{"formula": "Ni4DyB", "sg": "P6/mmm, hexagonal", "xc": "DFT-PBE", "formation enthalpy [eV per atom]": -0.50}
{"formula": "α-WO3", "sg": "P4/ncc, tetragonal", "xc": "HSE06@PBE", "theoretical min. direct gap [eV]": 2.753, "experiment": "WO3 (P21/c): smallest direct gap = 3.5 eV (direct optical gap, photoelectrochemical)"}
{"formula": "YGa2Al3N6", "sg": "P3m1", "xc": "DFT (LDA)", "theoretical bandgap energy [eV]": 2.19}
{"formula": "BiSnSbTe4", "case": "free-standing 2D crystal", "xc": "PET-MAD-S 1.6 (machine-learned potential)", "formation enthalpy [eV per atom]": -0.22}
{"formula": "NiCoGeSi", "sg": "Pmm2, orthorhombic", "case": "uniaxial strain ε = -0.75% along [100]", "xc": "DFT-PBEsol", "largest Ge–ligand distance in the first coordination shell [Å]": 2.908, "mean lateral strain ε_lat [%]": 0.287}
{"formula": "Cd4SSe2Te", "sg": "Pm, monoclinic", "case": "+2% biaxial strain parallel to (001)", "xc": "DFT (LDA)", "strain-induced change in total energy [meV/atom]": 5.256, "avg. in-plane stress (+ = tension) [GPa]": 1.489}
{"formula": "GeSiO4", "sg": "Cmmm", "case": "-1.2% uniaxial strain along [100]", "xc": "DFT-PBE", "theoretical min. direct gap [eV]": 2.753}
{"formula": "TaTeSe", "case": "free-standing 2D crystal", "xc": "DFT-PBE", "mean density of states in a window of roughly ±0.2 eV centred on EF [states/eV per atom]": 0.923}
{"formula": "Ti2TaVSi4", "sg": "Pmm2", "xc": "vdW-DF-cx", "remark": "doubtful: it includes the strain energy of another functional's geometry", "formation enthalpy [eV per atom]": -0.44}
{"formula": "InBSb2", "sg": "R3m, rhombohedral", "xc": "DFT-r2SCAN", "a [Å]": 4.145, "lattice parameter c [Å]": 21.20, "density ρ [g/cm^3]": 5.830, "mean nearest-neighbor separation [Å]": 2.442}
{"formula": "HgZn2S3", "sg": "P3m1", "case": "+1% biaxial strain in the (0001) plane", "xc": "DFT-PBEsol", "electron band mass [m₀]": 0.10}
{"formula": "NiHfSi4", "sg": "P2/c, monoclinic", "case": "at 12 GPa", "xc": "PET-MAD-S 1.6 (machine-learned potential)", "mean atomic volume [Å3/atom]": 13.0}
{"formula": "GeSSe", "case": "free-standing 2D crystal", "xc": "DFT-r2SCAN", "remark": "doubtful", "electron affinity [eV]": 5.55}
{"formula": "Ge2ZrTiO6", "sg": "Pmm2, orthorhombic", "xc": "DFT-r2SCAN", "remark": "doubtful", "harmonic mean of the directional hole effective masses [m₀]": 0.721}
{"formula": "AlGa2InO6", "sg": "R3, rhombohedral", "case": "uniaxial strain ε = -0.5% along [1-100]", "xc": "HSE06@PBE", "theoretical bandgap energy [eV]": 4.35}
{"formula": "Ti2NBr", "sg": "P-6m2", "xc": "DFT-PBE", "mean density of states in a window of roughly ±0.2 eV centred on EF [states/eV per atom]": 0.637, "Fermi-surface average of vF [10⁵ m/s]": 2.524}
{"formula": "MoSnTe4", "sg": "P-3m1, trigonal", "xc": "rev-vdW-DF2", "mean atomic volume [Å3/atom]": 28.3}
{"formula": "SnSi11", "sg": "P3m1, trigonal", "case": "-2.25% biaxial strain parallel to (0001)", "xc": "DFT-PBEsol", "mean atomic volume [Å3/atom]": 20.3}
{"formula": "Ca3VCAs2", "sg": "P-6m2", "xc": "DFT-PBE", "formation enthalpy [eV per atom]": -0.30}
{"formula": "AlScLi2O4", "sg": "P-3m1, trigonal", "xc": "DFT-r2SCAN", "harmonic mean of the directional hole effective masses [m₀]": 1.109}
{"formula": "WSSe", "case": "free-standing 2D crystal", "xc": "HSE06@PBE", "theoretical min. direct gap [eV]": 2.218}
{"formula": "CuAu-I ordered InGaAs2", "sg": "P-4m2", "xc": "DFT (LDA)", "remark": "doubtful: the run may have ended in a false, metastable or unconverged electronic or spin state", "longitudinal sound velocity vl (polycrystalline) [km/s]": 4.427, "polycrystalline shear wave velocity [km/s]": 2.381, "ΘD (elastic) [K]": 271.7}
{"formula": "Se", "sg": "P3121, trigonal", "xc": "LDA (VWN)", "theoretical bandgap energy [eV]": 0.37, "experiment": "band gap = 1.77 eV (hexagonal)"}
{"formula": "Mo2NbTaS8", "sg": "Imm2, orthorhombic", "case": "+2% biaxial strain parallel to (010)", "xc": "PBE+D3(BJ)", "strain-induced change in total energy [meV/atom]": 10.94, "avg. in-plane stress (+ = tension) [GPa]": 4.949}
{"formula": "Ni4IrSi10", "sg": "Immm, orthorhombic", "xc": "DFT-PBE", "mean atomic volume [Å3/atom]": 13.8}
{"formula": "InMgP2C2", "sg": "Pmm2, orthorhombic", "xc": "PET-MAD-S 1.6 (machine-learned potential)", "remark": "without LO-TO splitting", "highest-frequency Γ mode without LO–TO splitting [1/cm]": 1180}
{"formula": "6H-ZnS", "xc": "DFT-PBEsol", "formation enthalpy [eV per atom]": -0.82, "experiment": "ZnS (phase not stated): formation enthalpy = -203.48 kJ/mol (298 K)"}
{"formula": "NiCu2Al5", "sg": "Pmm2", "xc": "EAM (force field)", "remark": "doubtful: it relaxed to a cell whose proportions differ from the given one's by over 8%", "lowest zone-center optical phonon frequency (negative if imaginary) [1/cm]": 52.63}
{"formula": "In6GaAlN8", "sg": "P3m1", "case": "+1.5% biaxial strain in the (0001) plane", "xc": "DFT (LDA)", "theoretical bandgap energy [eV]": 0.44}
{"formula": "Ni4ZrHfCo4", "sg": "Cmmm, orthorhombic", "xc": "SevenNet-0 (machine-learned potential)", "formation enthalpy [eV per atom]": -0.12}
{"formula": "Sc2InGaO6", "sg": "R3", "xc": "PET-OMAD-S (machine-learned potential)", "mean atomic volume [Å3/atom]": 11.4}
{"formula": "TiHf2Se6", "sg": "P-3m1, trigonal", "case": "+0.8% biaxial strain parallel to (11-20)", "xc": "PBE+D3(BJ)", "a [Å]": 3.665, "lattice parameter c [Å]": 18.10, "density ρ [g/cm^3]": 6.968, "mean nearest-neighbor separation [Å]": 2.629, "minimum first-shell distance around Se [Å]": 2.579, "largest Se–ligand distance in the first coordination shell [Å]": 2.660}